{"formula": "PtCu6", "sg": "R-3", "xc": "DFT (r2SCAN)", "computed electronic band gap [eV]": 0.00}
{"formula": "ZrAgAl(110) surface", "sg": "I4mm", "case": "film 10.7 angstroms in thickness", "xc": "DFT-PBEsol", "computed electronic band gap [eV]": 0.00}
{"formula": "NiZrGeAs(100) surface", "sg": "P4/nmm", "case": "film 5.6 angstroms in thickness", "xc": "hybrid DFT (HSE06)", "computed electronic band gap [eV]": 0.00}
{"formula": "FePt2Ga", "sg": "I4/mmm", "xc": "hybrid DFT (HSE06)", "computed electronic band gap [eV]": 0.00}
{"formula": "In4Ga3Te6Se", "sg": "P-1", "xc": "optB86b-vdW", "computed electronic band gap [eV]": 0.00}
{"formula": "Ga4N2PAs(010) surface", "sg": "Cm", "case": "film 3.5 angstroms in thickness", "xc": "hybrid DFT (HSE06)", "computed electronic band gap [eV]": 3.19}
{"formula": "CaCo2Si2N", "sg": "I4/mmm", "xc": "r2SCAN+rVV10", "computed electronic band gap [eV]": 0.00}
{"formula": "LiLaNiSn", "sg": "F-43m", "xc": "hybrid DFT (HSE06)", "computed electronic band gap [eV]": 0.64}
{"formula": "Ba3Lu2O5Te", "sg": "P4/mmm", "xc": "DFT-PBEsol", "computed electronic band gap [eV]": 2.07}
{"formula": "Ra2SrPtO6(110) surface", "sg": "Fm-3m", "case": "film 6.1 angstroms in thickness", "xc": "DFT (r2SCAN)", "computed electronic band gap [eV]": 0.00}
{"formula": "HfU3N4", "sg": "Pm-3m", "xc": "DFT-PBEsol", "computed electronic band gap [eV]": 0.00}
{"formula": "SrCo4Ge6(001) surface", "sg": "I-42m", "case": "film 12.8 angstroms in thickness", "xc": "hybrid DFT (HSE06)", "computed electronic band gap [eV]": 0.00}